Simulation summary

At the PET-MAD-S 1.6 (machine-learned potential) level, La on the Sr site (La_Sr) in hexagonal strontium digallide (SrGa2) [P6/mmm, #191] (substitution level 1/8) shows a substitution energy of -0.60 eV.

According to PBE, the (10-10) surface of Ge3Sn [P-3m1] (10.8 Å film, hydrogen-capped) has an electron affinity of 3.99 eV.